{"compound": "trigonal LaAu2ZnAl2", "space_group": "P-3m1", "method": "GGA-PBEsol", "volume per atom [Å³ per atom]": 19.7}
{"compound": "Au5Cu", "space_group": "Cmmm", "system": "(100) surface, 9.8 Å film", "method": "HSE12s", "remark": "doubtful", "mean density of states in a window of roughly ±0.2 eV centred on E_F [states/eV per atom]": 0.252}